Calculated properties

Calculations on O3-NaTiS2 (space group R-3m) with r²SCAN+rVV10 (remark: the magnetic order is undecided) yield a largest atom-resolved magnetic moment of 0.76 μB, a saturation magnetic polarisation J_s of 0.00 T, an unsigned degree of spin polarisation at E_F of 0.0 % and a min(E_non-FM) − E_FM of -2 meV per magnetic atom.